Calculated properties

formula & symmetry & system & theory & defect formation energy [eV] \\
\hline
orthorhombic La$_{2}$GeSi & Amm2 & V$_\text{La}^{×}$ defect (15-fold site), 32-atom simulation cell, with respect to the elemental phases & DFT-PBE & 2.66 \\